DFT results

| Crystal | Case | Method | Remark | Core-level Zn 2p binding-energy shift (relative to its element's mean in the defect-free film) [eV] |
|---|---|---|---|---|
| low-density a-InGaZnO4 (ρ = 5.24 g/cm³) | Zn atom (neighbours O at 1.84, 1.90 and 1.96 Å; nearest metal In at 2.83 Å; 2.94 Å from the defect) at an O vacancy (charge +2; the missing O was bonded to 1 In, 1 Ga and 1 Zn; nearest metals In at 2.6 Å, Zn at 2.9 Å and Zn at 3.4 Å) | LAK ΔSCF on r2SCAN geometries | not checked against measurements; a learned potential made the glass; includes a lasting rearrangement of the glass; without the cell's charged background, about 0.2 eV higher per unit of positive charge | 0.76 |